- fcc Cu Σ5(310)[001] STGB (Ta on a host site at the boundary), Ta at one atom per 0.20 nm² of GB, loading along the GB normal at 0 K, no Poisson relaxation, 40-site bicrystal cell, narrowest dimension 3.6 Å, GB separation 12 Å, strain from clean bicrystal length L0, σ > 0 in tension: r2SCAN σn at ε = 18% 20.9 GPa, σn at ε = 21% 22.0 GPa, σn at ε = 22.5% 22.3 GPa